## HfWSi [Pnma], neutral Hf vacancy, 24-atom cell
r2SCAN results
average nearest-neighbor outward relaxation at the defect site: -0.059 Å
largest displacement of a host atom: 0.157 Å

## NbMo3S4Se4 [No. 187], neutral S-on-Se antisite defect (next to 3 Mo), supercell of 36 atoms
r2SCAN+D3(BJ) results
average nearest-neighbor outward relaxation at the defect site: -0.038 Å
largest displacement of a host atom: 0.038 Å

## CaH4SeO6 [No. 15], neutral O-site vacancy (next to 2 H), supercell of 24 atoms
HSE06 results
average nearest-neighbor outward relaxation at the defect site: -0.563 Å
largest displacement of a host atom: 0.615 Å

## TaWSi [Pnma], neutral W vacancy, 24-atom cell
r2SCAN results
average nearest-neighbor outward relaxation at the defect site: -0.068 Å
largest displacement of a host atom: 0.242 Å

## Ga8As3Sb5 [Pm], neutral Sb vacancy (site 1 of 5), 32-atom cell
r2SCAN results
average nearest-neighbor outward relaxation at the defect site: -0.792 Å
largest displacement of a host atom: 2.995 Å

## Sc7AlN8 [No. 47], neutral N-site vacancy (site 3 of 4), supercell of 32 atoms
r2SCAN results
average nearest-neighbor outward relaxation at the defect site: 0.068 Å
largest displacement of a host atom: 0.084 Å

## Ta4CN [No. 12], neutral C-site vacancy, supercell of 36 atoms
r2SCAN results
average nearest-neighbor outward relaxation at the defect site: 0.011 Å
largest displacement of a host atom: 0.035 Å

## MgCd3Sn2O6 [No. 6], neutral Sn-site vacancy (site 1 of 2), supercell of 24 atoms
HSE06+D3 results
average nearest-neighbor outward relaxation at the defect site: 0.223 Å
largest displacement of a host atom: 0.585 Å